a free-standing (101) film of 2 cation layers cut from rutile (P42/mnm) GeO2, bare
functional: r²SCAN+rVV10
remark: not checked against measurements; the film left that phase as it relaxed, and what it became depends on the search
excess normal force per unit width per face along the 4.40 Å cell edge (positive in tension): -2.20 N/m
half the slab's total excess 2D stress perpendicular to the 4.40 Å lattice vector (tensile positive): -7.67 N/m
absolute excess shear stress per surface along the 4.40 Å lattice vector: 0.00 N/m